r2SCAN+rVV10 predicts that In<sub>4</sub>Mn<sub>3</sub>Zn<sub>2</sub>Bi<sub>2</sub>Te<sub>8</sub> (C2) has an energy lowering from the most stable collinear to a spiral spin structure of 0.8 meV per magnetic atom, a pitch length of the magnetic spiral of 26 angstrom, an angle away from parallel or antiparallel alignment for the spiral's nearest rotating spins of 62 degrees and a magnitude of the spin-spiral wave vector q of 140 ° per nm.
r2SCAN+U predicts that SrFe4V2O12 (R3m) has an energy lowering from the most stable collinear to a spiral spin structure of 11.4 meV per magnetic atom, a magnitude of the spin-spiral wave vector q of 363 ° per nm, a pitch length of the magnetic spiral of 10 angstrom and an angle away from parallel or antiparallel alignment for the spiral's nearest rotating spins of 60 degrees.
r2SCAN+U gives V<sub>2</sub>MgO<sub>3</sub> (Immm) an energy lowering from the most stable collinear to a spiral spin structure of 5.9 meV per magnetic atom, a magnitude of the spin-spiral wave vector q of 322 ° per nm, a pitch length of the magnetic spiral of 11 angstrom and an angle away from parallel or antiparallel alignment for the spiral's nearest rotating spins of 82 degrees.
r2SCAN gives Gd<sub>2</sub>KCl<sub>4</sub> (C2/m) an energy lowering from the most stable collinear to a spiral spin structure of 0.0 meV per magnetic atom, a magnitude of the spin-spiral wave vector q of 0 ° per nm and an angle away from parallel or antiparallel alignment for the spiral's nearest rotating spins of 0.00 degrees.
r2SCAN+U predicts that V<sub>5</sub>Mg<sub>11</sub>O<sub>16</sub> (R-3m) has an energy lowering from the most stable collinear to a spiral spin structure of 21.1 meV per magnetic atom, a pitch length of the magnetic spiral of 9 angstrom, an angle away from parallel or antiparallel alignment for the spiral's nearest rotating spins of 60 degrees and a magnitude of the spin-spiral wave vector q of 402 ° per nm.
r2SCAN+rVV10 gives Nb<sub>7</sub>MnSe<sub>14</sub> (P-6) an energy lowering from the most stable collinear to a spiral spin structure of 0.0 meV per magnetic atom, a magnitude of the spin-spiral wave vector q of 0 ° per nm and an angle away from parallel or antiparallel alignment for the spiral's nearest rotating spins of 0.00 degrees.
r2SCAN+U gives IrNiSbO<sub>6</sub> (P4<sub>2</sub>nm) an energy lowering from the most stable collinear to a spiral spin structure of 0.0 meV per magnetic atom, a portion of the energy cost of twisting the magnetic order offset by frustrated couplings of 0.00 %, an angle away from parallel or antiparallel alignment for the spiral's nearest rotating spins of 0.00 degrees and a magnitude of the spin-spiral wave vector q of 0 ° per nm.
r2SCAN predicts that zircon-type gadolinium vanadate has an energy lowering from the most stable collinear to a spiral spin structure of 0.0 meV per magnetic atom, an angle away from parallel or antiparallel alignment for the spiral's nearest rotating spins of 0.00 degrees and a magnitude of the spin-spiral wave vector q of 0 ° per nm.
r2SCAN predicts that Ga<sub>2</sub>Fe<sub>3</sub> (R-3m) has an energy lowering from the most stable collinear to a spiral spin structure of 0.0 meV per magnetic atom, a portion of the energy cost of twisting the magnetic order offset by frustrated couplings of 25 %, an angle away from parallel or antiparallel alignment for the spiral's nearest rotating spins of 0.00 degrees and a magnitude of the spin-spiral wave vector q of 0 ° per nm.
r2SCAN gives Co<sub>3</sub>Fe<sub>2</sub>MnTa<sub>4</sub>Si<sub>2</sub> (Amm2) an energy lowering from the most stable collinear to a spiral spin structure of 0.0 meV per magnetic atom, a magnitude of the spin-spiral wave vector q of 0 ° per nm and an angle away from parallel or antiparallel alignment for the spiral's nearest rotating spins of 0.00 degrees.
r2SCAN+U predicts that VMg<sub>3</sub>CaO<sub>5</sub> (R3m) has an energy lowering from the most stable collinear to a spiral spin structure of 8.1 meV per magnetic atom, a magnitude of the spin-spiral wave vector q of 391 ° per nm, a pitch length of the magnetic spiral of 9 angstrom and an angle away from parallel or antiparallel alignment for the spiral's nearest rotating spins of 60 degrees.
r2SCAN+U predicts that RhFeO<sub>3</sub> (R-3) has an energy lowering from the most stable collinear to a spiral spin structure of 0.0 meV per magnetic atom, a portion of the energy cost of twisting the magnetic order offset by frustrated couplings of 0.00 %, an angle away from parallel or antiparallel alignment for the spiral's nearest rotating spins of 0.00 degrees and a magnitude of the spin-spiral wave vector q of 0 ° per nm.
r2SCAN+U predicts that Mg12Cd2Zn4Ni3O21 (Cm) has an energy lowering from the most stable collinear to a spiral spin structure of 1.0 meV per magnetic atom, a magnitude of the spin-spiral wave vector q of 269 ° per nm, a pitch length of the magnetic spiral of 13 angstrom and an angle away from parallel or antiparallel alignment for the spiral's nearest rotating spins of 83 degrees.
r2SCAN+U gives MnCoBi<sub>2</sub>O<sub>6</sub> (C2/c) an energy lowering from the most stable collinear to a spiral spin structure of 0.0 meV per magnetic atom, a portion of the energy cost of twisting the magnetic order offset by frustrated couplings of 45 %, an angle away from parallel or antiparallel alignment for the spiral's nearest rotating spins of 0.00 degrees and a magnitude of the spin-spiral wave vector q of 0 ° per nm.
r2SCAN+U gives Li3MnAl3O7 (R3m) an energy lowering from the most stable collinear to a spiral spin structure of 39.8 meV per magnetic atom, a magnitude of the spin-spiral wave vector q of 423 ° per nm, a pitch length of the magnetic spiral of 9 angstrom and an angle away from parallel or antiparallel alignment for the spiral's nearest rotating spins of 60 degrees.
r2SCAN predicts that FeWB (Pnma) has an energy lowering from the most stable collinear to a spiral spin structure of 0.0 meV per magnetic atom, a magnitude of the spin-spiral wave vector q of 0 ° per nm and an angle away from parallel or antiparallel alignment for the spiral's nearest rotating spins of 0.00 degrees.
r2SCAN predicts that GaFe (Pnma) has an energy lowering from the most stable collinear to a spiral spin structure of 0.0 meV per magnetic atom, a magnitude of the spin-spiral wave vector q of 0 ° per nm, an angle away from parallel or antiparallel alignment for the spiral's nearest rotating spins of 0.00 degrees and a portion of the energy cost of twisting the magnetic order offset by frustrated couplings of 50 %.
r2SCAN gives Fe2Ir3 (R-3m) an energy lowering from the most stable collinear to a spiral spin structure of 0.0 meV per magnetic atom, an angle away from parallel or antiparallel alignment for the spiral's nearest rotating spins of 0.00 degrees and a magnitude of the spin-spiral wave vector q of 0 ° per nm.
r2SCAN+U predicts that ScCu<sub>2</sub>O<sub>4</sub> (C2/c) has an energy lowering from the most stable collinear to a spiral spin structure of 0.0 meV per magnetic atom, a portion of the energy cost of twisting the magnetic order offset by frustrated couplings of 50 %, an angle away from parallel or antiparallel alignment for the spiral's nearest rotating spins of 0.00 degrees and a magnitude of the spin-spiral wave vector q of 0 ° per nm.
r2SCAN gives Mn2CrTeS2 (Ibam) an energy lowering from the most stable collinear to a spiral spin structure of 4.3 meV per magnetic atom, a magnitude of the spin-spiral wave vector q of 372 ° per nm, a pitch length of the magnetic spiral of 10 angstrom and an angle away from parallel or antiparallel alignment for the spiral's nearest rotating spins of 15 degrees.
r2SCAN gives MnHfGe (P-62m) an energy lowering from the most stable collinear to a spiral spin structure of 0.0 meV per magnetic atom, a magnitude of the spin-spiral wave vector q of 0 ° per nm, an angle away from parallel or antiparallel alignment for the spiral's nearest rotating spins of 0.00 degrees and a portion of the energy cost of twisting the magnetic order offset by frustrated couplings of 15 %.
r2SCAN+U gives OsTiScO<sub>6</sub> (P1) an energy lowering from the most stable collinear to a spiral spin structure of 0.8 meV per magnetic atom, a pitch length of the magnetic spiral of 20 angstrom, an angle away from parallel or antiparallel alignment for the spiral's nearest rotating spins of 73 degrees and a magnitude of the spin-spiral wave vector q of 182 ° per nm.
r2SCAN predicts that AlAgMn<sub>2</sub> (Fm-3m) has an energy lowering from the most stable collinear to a spiral spin structure of 0.0 meV per magnetic atom, a magnitude of the spin-spiral wave vector q of 0 ° per nm and an angle away from parallel or antiparallel alignment for the spiral's nearest rotating spins of 0.00 degrees.
r2SCAN+U gives orthorhombic lanthanum titanium trioxide an energy lowering from the most stable collinear to a spiral spin structure of 0.0 meV per magnetic atom, a portion of the energy cost of twisting the magnetic order offset by frustrated couplings of 5 %, an angle away from parallel or antiparallel alignment for the spiral's nearest rotating spins of 0.00 degrees and a magnitude of the spin-spiral wave vector q of 0 ° per nm.